Calculated properties

At the r2SCAN meta-GGA level, HfNiZn11 [P-1] shows a N(E) within ~0.4 eV of EF of 0.296 states/eV per atom.

According to DFT (PBEsol), a neutral Li interstitial in RbLiHgF6 [P312] (27-atom cell) has a N(E) within ~0.4 eV of EF of 0.501 states/eV per atom.

According to DFT (PBEsol), a Va_Ga^0 center (next to 4 N) in Ga3N2P [I-4m2] (30-atom cell) has a N(E) within ~0.4 eV of EF of 0.248 states/eV per atom.

According to TPSS, a Ta_Hf center (site 2 of 2) in HfTiN2 [P-3m1] (16.7% Ta) has a N(E) within ~0.4 eV of EF of 0.371 states/eV per atom.

At the r2SCAN+D4 level, Na substituting for Li in Rb2LiCdF6 [Fm-3m] (1 in 4) shows a N(E) within ~0.4 eV of EF of 0.520 states/eV per atom.

According to r2SCAN meta-GGA, an Al_Ga center in Zr4GaSb [P4/mcc] (1 in 4) has a N(E) within ~0.4 eV of EF of 0.638 states/eV per atom.

At the r2SCAN meta-GGA level, a H_i^0 center in Sr2AgSn5 [I4mm] (32-atom cell) shows a N(E) within ~0.4 eV of EF of 0.365 states/eV per atom.

According to HSE06 hybrid DFT, SrIrRh2In4 [C2/m] has a N(E) within ~0.4 eV of EF of 0.388 states/eV per atom.